Calculated properties

alpha-AlF3 (R-3c), interstitial manganese
functional: hybrid DFT (HSE06)
remark: a lower state may be missing; the guest may have taken a host atom's site; this method missed its lab check
lowest stable charge state q: -1 e

monoclinic WO3 (P2_1/c), manganese replacing tungsten
functional: hybrid DFT (HSE06)
remark: a charge may not be stable; this method missed its lab check
lowest stable charge state q: -5 e

cubic MgZn3Se4 (P-43m), bismuth replacing zinc, an ordered alloy
functional: hybrid DFT (HSE06)
remark: a lower state may be missing; a charge may not be stable; a further charge may be stable
lowest stable charge state q: -1 e

zinc-blende ZnS (F-43m), interstitial As
functional: hybrid DFT (HSE06)
remark: a lower state may be missing; a further charge may be stable; this method missed its lab check
lowest stable charge state q: -1 e

h-BN, interstitial phosphorus
functional: r2SCAN+rVV10 with HSE06 band edges
remark: a lower state may be missing; a further charge may be stable
lowest stable charge state q: -3 e

cubic Al4Sb3As (P-43m), platinum replacing aluminum, an ordered alloy
functional: DD-RSH-CAM
remark: a charge may not be stable
lowest stable charge state q: -2 e

tetragonal Al2SbAs (P-4m2), bismuth replacing aluminum, an ordered alloy
functional: DD-RSH-CAM
remark: a further charge may be stable
lowest stable charge state q: 0.00 e

rutile MgF2 (P42/mnm), interstitial Au
functional: DD-RSH-CAM
remark: a further charge may be stable; a lower state may be missing; this method missed its lab check
lowest stable charge state q: -1 e

MgAl2O4 spinel, gold replacing magnesium
functional: DD-RSH-CAM
remark: a further charge may be stable; this method missed its lab check
lowest stable charge state q: -1 e

cubic MgZn7Se8 (F-43m), lithium replacing zinc, an ordered alloy, on the 4b site with 4 Se neighbours at a mean 2.47 Å
functional: hybrid DFT (HSE06)
remark: not checked against measurements
lowest stable charge state q: -1 e

Aurivillius-phase SrBi2Ta2O9 (Cmc2_1), manganese replacing strontium
functional: r2SCAN with HSE06 band edges
remark: a further charge may be stable; this method missed its lab check
lowest stable charge state q: 0.00 e

cubic In2O3, strontium replacing indium, on the 8a site with 6 O neighbours at a mean 2.18 Å
functional: hybrid DFT (HSE06)
remark: a further charge may be stable; not checked against measurements
lowest stable charge state q: -1 e

Al8SbAs7 (F-43m), C on Al's site, an ordered alloy, on the 16e site with 3 As + 1 Sb neighbours at a mean 2.49 Å
functional: hybrid DFT (HSE06)
remark: a charge may not be stable; this method missed its lab check
lowest stable charge state q: -1 e

tetragonal MgZnSe2 (P-4m2), erbium replacing magnesium, an ordered alloy
functional: DD-RSH-CAM
remark: a charge may not be stable; a further charge may be stable; this method missed its lab check
lowest stable charge state q: -1 e

luzonite Ga3AlAs4 (P-43m), interstitial iron, an ordered alloy
functional: hybrid DFT (HSE06)
remark: a lower state may be missing; this method missed its lab check
lowest stable charge state q: 0.00 e

ZrSiO4 (I41/amd), W on Si's site
functional: hybrid DFT (HSE06)
remark: a further charge may be stable; the carriers may be the host's own; a charge may not be stable
lowest stable charge state q: -4 e

cristobalite-like GeSe2 (I-42d), N on Se's site
functional: hybrid DFT (HSE06)
remark: a further charge may be stable; a lower state may be missing; not checked against measurements
lowest stable charge state q: -1 e

cubic Ga3AlP4 (P-43m), zirconium replacing gallium, an ordered alloy
functional: DD-RSH-CAM
remark: a charge may not be stable; this method missed its lab check
lowest stable charge state q: -1 e

3R-MoS2, beryllium replacing molybdenum
functional: r2SCAN+rVV10 with HSE06 band edges
remark: a lower state may be missing; a further charge may be stable
lowest stable charge state q: -2 e

alpha-TeO2 (P41212), Mn on Te's site
functional: hybrid DFT (HSE06)
remark: this method missed its lab check
lowest stable charge state q: -2 e

rhombohedral LaAlO3, calcium replacing aluminum
functional: DD-RSH-CAM
remark: a further charge may be stable; this method missed its lab check
lowest stable charge state q: -1 e